ωB97X-D3(BJ) predicts that gaseous Ti(OiPr)3⁻ (singlet, anion of: triisopropoxotitanium) has a shortest Ti–O bond length (central atom to ligand) of 1.844 Å, a longest center-to-ligand Ti–O distance of 1.867 Å, a smallest ∠(O–Ti–O) of 118 ° and a ∠(O–Ti–O)_max of 121 °.
PBE0-D3(BJ) predicts that gaseous Ti(OMe)4(OH2) has a minimum Ti-O distance from the central atom to a ligand of 1.791 Å, a maximum Ti-O distance between the central atom and its ligands of 2.386 Å, an intrinsic atomic orbital partial charge on the central titanium of 1.52 e and a Q_Bader of the central Ti of 2.34 e.